DFT results

CsS4Ta [Cm] / HSE06 / ΔH_f: -1.05 eV/atom